Calculated properties

Si in Fd-3m (pure shear stress on the (111) plane in the [1-10] direction) was studied in RPBE, where its Cauchy shear stress at 1.4% shear strain equals 0.77 GPa, its Cauchy shear stress at 3.5% shear strain equals 1.91 GPa, its Cauchy shear stress at 7% shear strain equals 3.76 GPa, its Cauchy shear stress at 10.5% shear strain equals 5.41 GPa, its Cauchy shear stress at 14% shear strain equals 6.74 GPa and its Cauchy shear stress at 17.5% shear strain equals 7.72 GPa.